r²SCAN gives HfRhCuSi2 (I-4m2) (remark: without LO-TO splitting) a highest zone-center phonon frequency of 527 cm⁻¹.
PBEsol predicts that Pb3CdSnTe5 (R3m) (remark: without LO-TO splitting) has a highest zone-center phonon frequency of 130 cm⁻¹.